DFT results

According to r2SCAN, Y2Ag2Mg2Ga in #8 has a mean distance from Ga to its 5 nearest neighbours of 2.774 Å and a mean distance from Mg to its 5 nearest neighbours of 2.844 Å.
According to r2SCAN, Ca2Ag2Al3Ga3 in C2 has a mean distance from Ga to its 5 nearest neighbours of 2.639 Å and a mean distance from Al to its 5 nearest neighbours of 2.685 Å.